First-principles data

InAl2GaO6 in R3; BLYP+D3(BJ) (remark: doubtful); hole effective mass (harmonic mean over directions): 1.747 m0
ordered In0.5Ga0.25Al0.25P in P-4m2, +1% biaxial strain parallel to (001), zero out-of-plane strain; DFT-LDA; hole effective mass (harmonic mean over directions): 0.184 m0
Sr3HfSn2O9 in P4/mmm, lattice parameters set to Sr3HfTi2O9 values; DFT (PBEsol); hole effective mass (harmonic mean over directions): 1.279 m0
rhombohedral GeSe; mBJ; hole effective mass (harmonic mean over directions): 0.147 m0
ordered Sn0.5Ge0.5Se0.25Te0.75 in Cm, uniaxial strain ∥ [001]: +1.6%; DFT-LDA (remark: doubtful); hole effective mass (harmonic mean over directions): 0.104 m0
Mg2CdZn3O6 in P3m1, +2.4% equibiaxial strain in (11-20); r2SCAN+D4; hole effective mass (harmonic mean over directions): 1.166 m0
LuAlNb2O8 in Cm; DFT (PBE) (remark: doubtful); hole effective mass (harmonic mean over directions): 5.059 m0
rhombohedral BaTiO3, +3% equibiaxial strain in (0001); DFT (PBEsol) (remark: doubtful: the result may have an error that comes from the set-up or the analysis); hole effective mass (harmonic mean over directions): 1.329 m0
AgLi3H8N4 in I-4, -1.5% equibiaxial strain in (001); DFT (PBEsol) (remark: doubtful); hole effective mass (harmonic mean over directions): 2.485 m0
KF in Fm-3m, at 4 GPa; optB88-vdW (remark: doubtful); hole effective mass (harmonic mean over directions): 2.463 m0
YAgZnP2 in P3m1; DFT-LDA (remark: doubtful: the gap is so narrow that the bands may be inverted); hole effective mass (harmonic mean over directions): 0.159 m0
TiO2(B) in C2/m, +2.4% biaxial strain parallel to (010), zero out-of-plane strain; GFN1-xTB (tight binding); hole effective mass (harmonic mean over directions): 2.901 m0; elastic strain energy: 11.22 meV atom⁻¹; half-trace of the in-plane stress tensor (compression negative): 6.613 GPa; vs experimental value: unstrained TiO2 (anatase, I41/amd): hole mass = 0.8 m_e (298 K)
ordered GaSe0.25S0.75 in P3m1, +0.5% equibiaxial strain in (0001); r2SCAN+D3(BJ); hole effective mass (harmonic mean over directions): 0.425 m0; elastic strain energy: 0.367 meV atom⁻¹; half-trace of the in-plane stress tensor (compression negative): 0.697 GPa
ordered W0.25Mo0.75S2 in Pmm2, -1.2% equibiaxial strain in (010); optB88-vdW; hole effective mass (harmonic mean over directions): 0.740 m0
zinc-blende CuBr; GFN1-xTB (tight binding); hole effective mass (harmonic mean over directions): 2.059 m0; vs experimental value: hole mass = 1.4 m_e (from emission band temperature shift, exciton-electron collision emission)
ordered GeS0.5Se0.25Te0.25 in Pm; DFT-LDA; hole effective mass (harmonic mean over directions): 0.214 m0
ordered CuAl0.5Ga0.5O2 in P-3m1, -3% biaxial strain parallel to (0001), zero out-of-plane strain; DFT (PBE) (remark: doubtful); hole effective mass (harmonic mean over directions): 3.953 m0; half-trace of the in-plane stress tensor (compression negative): -11.12 GPa
Ga3P2As in Imm2; DFT (PBEsol); hole effective mass (harmonic mean over directions): 0.184 m0; G_H: 49.82 GPa; E_Hill: 123.7 GPa; ν_VRH: 0.241; calculated Vickers hardness (empirical relation): 7.522 GPa
GdYbAl2O6 in P-3m1, P = 10 GPa; DFT (PBEsol) (remark: 4f moments left out); hole effective mass (harmonic mean over directions): 1.245 m0; max. atomic spin moment m_s: 6.761 μB
Ba2SrTi3O9 in Amm2; rSCAN (remark: doubtful); hole effective mass (harmonic mean over directions): 1.234 m0
GaAl2N3 in C222; r2SCAN meta-GGA; hole effective mass (harmonic mean over directions): 0.639 m0
ordered Zn0.5Cd0.25Hg0.25Te in P-42m; DFT (PBE); hole effective mass (harmonic mean over directions): 0.085 m0
MgSiO3 in R3c, +2.4% biaxial strain in the (0001) plane, other dimensions held; RPBE; hole effective mass (harmonic mean over directions): 1.937 m0
Rb2NaAgTi2O6 in C2, applied [001]–[010] shear of +6.75%; r2SCAN+rVV10 (remark: doubtful); hole effective mass (harmonic mean over directions): 4.968 m0
InHF2 in P4/mmm, -2.4% biaxial strain in the (001) plane, other dimensions held; DFT (PBE); hole effective mass (harmonic mean over directions): 0.577 m0
ordered Sn0.5Si0.5O2 in C2, -1.2% equibiaxial strain in (010); DFT (PBE); hole effective mass (harmonic mean over directions): 2.348 m0; elastic strain energy: 1.342 meV atom⁻¹; half-trace of the in-plane stress tensor (compression negative): -0.726 GPa
ordered In0.125Al0.875N in P4/mmm; DFT (PBEsol); hole effective mass (harmonic mean over directions): 0.435 m0
antifluorite Li2S in Fm-3m; DFT (PBE); hole effective mass (harmonic mean over directions): 0.731 m0; G_H: 33.04 GPa; E_Hill: 78.10 GPa; elastic modulus C11: 84.32 GPa; elastic modulus C12: 19.22 GPa
ordered Sn0.75Si0.25O2 in R-3, uniaxial strain ∥ [11-20]: +1%; r2SCAN meta-GGA (remark: doubtful); hole effective mass (harmonic mean over directions): 2.163 m0
Y3BiO4Se2 in Amm2; DFT-LDA; hole effective mass (harmonic mean over directions): 0.553 m0
MgSn5O6 in Pm, P = 2.5 GPa; r2SCAN+D3(BJ); hole effective mass (harmonic mean over directions): 0.774 m0
vacancy-ordered double perovskite Cs2SnCl6 in Fm-3m; WC (remark: doubtful); hole effective mass (harmonic mean over directions): 1.876 m0